w-aluminum nitride, Zn$_\text{Al}$–Ga$_\text{Al}$ complex, charge 0, spin 1/2, about Cs symmetry, nucleus: Al with 4 N at 1.87 to 1.90 Å, 1.9 Å from the atom with the most spin; r2SCAN on HSE06 geometries; quadrupole coupling eQVzz/h of ²⁷Al: 4.32 MHz; net spin on the atom (in its Voronoi cell): -0.004 electrons
θ-Al2O3 (space group C2/m), N on O's site next to Si on Al's site, charge +1, spin 1/2, on the Al site with 4 O at a mean 1.77 Å and the O site with 3 Al at a mean 1.79 Å, about C1 symmetry, nucleus: Al with 3 O at 1.74 to 1.78 Å and 1 N at 1.86 Å, 1.86 Å from the atom with the most spin; hybrid DFT (HSE06); quadrupole coupling eQVzz/h of ²⁷Al: 6.97 MHz; field-gradient asymmetry η: 0.56; net spin on the atom (in its Voronoi cell): 0.001 electrons; net s spin on the atom (in its PAW sphere): -0.003 electrons; net p spin on the atom (in its PAW sphere): -0.005 electrons; net d spin on the atom (in its PAW sphere): 0.003 electrons